Calculated properties

r²SCAN+rVV10 predicts that As2Cs2GaNa (Ibam, No. 72) has a ΔHf of -0.68 eV per atom.

DFT-r2SCAN predicts that O5TeTlV (Cc, No. 9) has a ΔHf of -1.68 eV per atom.

DFT-r2SCAN predicts that Li2Sn2Te3 (R-3m) has a ΔHf of -0.62 eV per atom.

DFT-r2SCAN gives AlBr3CaTe (P3m1, No. 156) a ΔHf of -1.60 eV per atom.

DFT-r2SCAN gives NbPSi (P4/nmm, No. 129) a ΔHf of -0.72 eV per atom.

DFT-r2SCAN predicts that H4La3N3Sr2 (I4/mmm, No. 139) has a ΔHf of -1.04 eV per atom.

DFT-r2SCAN gives Be3Ir3Os2Pt (I4mm, No. 107) a ΔHf of -0.41 eV per atom.

r²SCAN+rVV10 predicts that Cl6Cs2RbY (Fm-3m, No. 225) has a ΔHf of -2.51 eV per atom.

r²SCAN+rVV10 gives Cl2CsISn (Pmc21, No. 26) a ΔHf of -1.48 eV per atom.

DFT-r2SCAN predicts that H4LuRh3 (Pm-3m, No. 221) has a ΔHf of -0.34 eV per atom.

vdW-DF-cx predicts that LiAuS (Cmme) has a ΔHf of -0.69 eV per atom.

DFT-r2SCAN gives AuCV2 (P63/mmc, No. 194) a ΔHf of -0.44 eV per atom.

r²SCAN+rVV10 predicts that InGeS (R-3m) has a ΔHf of -0.46 eV per atom.

r²SCAN+rVV10 predicts that Br5Ge2K (I4/mcm, No. 140) has a ΔHf of -0.94 eV per atom.

r²SCAN+U predicts that CrLi2O3 (Immm, No. 71) has a ΔHf of -2.19 eV per atom.

DFT-r2SCAN gives CaFO3P (P63mc, No. 186) a ΔHf of -3.06 eV per atom.

DFT (LDA) gives Zr2BI2 (P-3m1) a ΔHf of -0.91 eV per atom.

DFT-r2SCAN gives Al2F8Ra (I-42m, No. 121) a ΔHf of -3.97 eV per atom.

DFT-r2SCAN predicts that LaP2Tc2 (I4/mmm, No. 139) has a ΔHf of -1.03 eV per atom.

Experimentally, ClI (P21/c) has a formation enthalpy of -8.03 kcal/mol (298 K). r²SCAN+D4 gives ClI (P63/m, No. 176) a ΔHf of -0.17 eV per atom.

DFT-r2SCAN gives S4SbSn2Tl (Cm, No. 8) a ΔHf of -0.43 eV per atom.

r²SCAN+rVV10 gives AsSr2Te4Tl (Cm, No. 8) a ΔHf of -1.04 eV per atom.

DFT-r2SCAN predicts that Al3Ir4Mg (P4/mmm, No. 123) has a ΔHf of -0.94 eV per atom.

r²SCAN+rVV10 gives BrCZr (C2/m, No. 12) a ΔHf of -1.09 eV per atom.

DFT-PBEsol predicts that BaCu2In (R-3m) has a ΔHf of -0.15 eV per atom.

DFT-r2SCAN predicts that AlBO6Sc2 (P21/m, No. 11) has a ΔHf of -3.38 eV per atom.

In the lab, NbO2 (I41/a) shows a formation enthalpy of -799 kJ/mol (298 K). DFT-PBEsol gives NbO2 (Pbcn, No. 60) a ΔHf of -2.56 eV per atom.

DFT-PBE predicts that Mg2Al (P-62m) has a ΔHf of 0.00 eV per atom.

r²SCAN+rVV10 predicts that CaH (P4/nmm, No. 129) has a ΔHf of -0.50 eV per atom.

DFT-r2SCAN gives Au4BaCs (P6/mmm, No. 191) a ΔHf of -0.57 eV per atom.

r²SCAN+rVV10 gives BeKO4P (Pna21, No. 33) a ΔHf of -2.74 eV per atom.

DFT-PBEsol gives AlLa3 (Pm-3m, No. 221) a ΔHf of -0.20 eV per atom.